Computed values

## bare alpha-Al2O3 (0001), surface Al atom (bonded to 3 O, and to N of the adsorbate; 0.3 Å above the adsorbate-free surface's top heavy atom) beside reacted SiH3(NEt2) (split into C4H12NSi (on Al and O) and H (on Al)), coverage 0.73 per nm²
PBEsol ΔSCF on r²SCAN+rVV10 geometries results
remark: its lab check passed, but had no case like this; other products may be lower
core-level Al 2p3/2 binding-energy shift (relative to the substrate's own line): -0.44 eV